Calculated properties

| compound | system | functional | remark | charge state stable throughout the band gap of In₀.₅Ga₀.₅As [e] |
|---|---|---|---|---|
| an O vacancy with added 2 F near the interface of Al2O3 on In0.5Ga0.5As(110) | 0.3 Å into the amorphous Al2O3 from interface 1, the upper (110) face of In0.5Ga0.5As against Al2O3 | HISS | one site in one model; shallow levels aren't counted | 0.00 |